First-principles data

rev-vdW-DF2 predicts that Se interstitial impurity inside a free-standing trigonal-prismatic (2H) WSe$_{2}$ monolayer (remark: the same atoms are lower as another defect; such values missed their lab check) has an acceptor level (0/-) above E$_{v}$ of 1.56 eV, an acceptor level (0/-) below E$_{c}$ of 0.04 eV and a vacuum-aligned ε(0/-1) of -3.76 eV.
hybrid DFT (HSE06) predicts that the Ir$_\text{Si}$ defect in zincblende SiGe (space group F$\bar{4}$3m, #216) (ordered phase of the alloy, minimum-energy defect configuration at each q) (remark: the same atoms are lower as another defect; the spin is unsure; not checked against measurements) has an acceptor level (0/-) above E$_{v}$ of 0.84 eV, a pressure derivative of the (0/-1) level position above the valence-band maximum of -4 meV/GPa and a d[E$_{C}$ − ε(0/-1)]/dP of -13 meV/GPa.
G0W0 from r²SCAN + r²SCAN relaxation energies gives the Ru$_\text{i}$ defect in anatase titanium(IV) oxide (remark: a lower state may be missing; less sure for a partly filled d or f shell; the host's gap is unsure; not converged with the cell's size; not checked against measurements) a triple donor level (3+/2+) above E$_{v}$ of 2.30 eV.
r²SCAN+rVV10 on r²SCAN geometries predicts that an Ru atom added to borophosphosilicate glass (3 B : 2 P : 14 Si) (averaged over the lowest-energy site in each cell) (remark: not checked against measurements; the glass is a bond-switching model; inside a band) has a triple donor level (3+/2+) above E$_{v}$ of -0.79 eV.
r²SCAN+rVV10 + spin-orbit coupling predicts that Cr-for-S substitution in a freestanding 2H-phase MoS$_{2}$ monolayer (remark: such values missed their lab check) has a donor level (+/0) above E$_{v}$ of 0.25 eV, a donor level (+/0) below E$_{c}$ of 1.48 eV, a vacuum-aligned ε(+1/0) of -5.87 eV, an acceptor level (0/-) above E$_{v}$ of 1.27 eV, an acceptor level (0/-) below E$_{c}$ of 0.46 eV and a vacuum-aligned ε(0/-1) of -4.86 eV.
dielectric-dependent range-separated hybrid r²SCAN gives S-substitutional As in freestanding ML 1T-SnS$_{2}$ (remark: the defect holds the carrier little better than the perfect sheet does; the same atoms are lower as another defect; a charge is only barely stable; such values missed their lab check) a double donor level (2+/+) above E$_{v}$ of 0.60 eV, a double donor level (2+/+) below E$_{c}$ of 2.98 eV and a vacuum-aligned ε(+2/+1) of -7.42 eV.
hybrid DFT (HSE06) gives O interstitial in an amorphous In-Ga mixed oxide (In:Ga = 1:2 by moles of metal) (at a site where it rests at charge 0 as a peroxide ion, with O bonded to Ga at 2.01 Å, Ga at 2.10 Å, In at 2.45 Å, and O bonded to Ga at 1.94 Å, In at 2.33 Å) (remark: a learned potential made the glass; not checked against measurements, and a related check on crystals missed; one site in one model) a transition level (0/2-) above E$_{v}$ of 1.80 eV.
rev-vdW-DF2 gives Mg on Sn's site in free-standing monolayer 1T-SnSe2 (remark: such values missed their lab check) a transition level (2+/0) above E$_{v}$ of -0.19 eV, a transition level (2+/0) below E$_{c}$ of 0.91 eV, a vacuum-aligned ε(+2/0) of -6.37 eV, a transition level (0/2-) above E$_{v}$ of 0.98 eV, a transition level (0/2-) below E$_{c}$ of -0.27 eV and a vacuum-aligned ε(0/-2) of -5.19 eV.
DD-RSH-CAM predicts that the Hf$_\text{Y}$ defect in rhombohedral yttrium oxide fluoride (space group R$\bar{3}$m, #166) (remark: spin-orbit coupling matters here, and is left out; less sure for a partly filled d or f shell; a charge may not be stable; the carriers may be the host's own; the host's gap may be too wide; this method missed its lab check) has an acceptor level (0/-) above E$_{v}$ of 7.37 eV and an acceptor level (0/-) below E$_{c}$ of 1.16 eV.
r²SCAN with HSE06 band edges predicts that the Ir$_\text{Zn}$ defect in IGZO (space group R3m, #160) (remark: spin-orbit coupling matters here, and is left out; less sure for a partly filled d or f shell; the host's gap may be too narrow) has a double donor level (2+/+) above E$_{v}$ of 1.99 eV and a double donor level (2+/+) below E$_{c}$ of 1.03 eV.
HSEsol predicts that the V$_\text{Al}$ defect in alpha-aluminum(III) oxide (lowest-energy configuration for each charge state) (remark: not checked against measurements) has a triple acceptor level (2-/3-) above E$_{v}$ of 1.84 eV, a pressure derivative of the (-2/-3) level position above the valence-band maximum of 8 meV/GPa and a d[E$_{C}$ − ε(-2/-3)]/dP of 42 meV/GPa.
r²SCAN with HSE06 band edges predicts that the B$_\text{i}$ defect in normal spinel magnesium aluminium oxide (remark: a lower state may be missing; an unsure finite-size correction; the host's gap may be too narrow) has a transition level (3+/+) above E$_{v}$ of 4.45 eV and a transition level (3+/+) below E$_{c}$ of 2.73 eV.